aqueous half-reaction [VO2(OH)2]⁻ + H2O + H⁺ + e⁻ ⇌ [VO(OH)3(H2O)]⁻ by LC-ωPBE-D3(BJ)/SMD//B3LYP-D4 with no outer waters (remark: the same calculation in ωB97M-V/SMD missed its lab check; the method's mean absolute error on like measurements is 0.44 V) -> standard reduction potential vs SHE 0.24 V